[HSE06] Ba2B3S6I (R32, No. 155): magnetic moment = 0.00 μB/atom
[r2SCAN] CsTl(NO3)2 (P-6m2, No. 187): magnetic moment = 0.00 μB/atom
[r2SCAN+rVV10] Mn3Cl8 (P2, No. 3): magnetic moment = 0.27 μB/atom
[r2SCAN+rVV10] LiLaSe2 (I41/amd, No. 141): magnetic moment = 0.00 μB/atom
[r2SCAN+rVV10] CsLiS (P4/nmm): magnetic moment = 0.00 μB/atom
[r2SCAN] Mg4Hg2In2Te (I4/mmm): magnetic moment = 0.00 μB/atom
[r2SCAN+D4] 1T-Lu2CCl2: magnetic moment = 0.00 μB/atom
[HSE06] Mg2Ga3AlN4 (P3m1, No. 156): magnetic moment = 0.00 μB/atom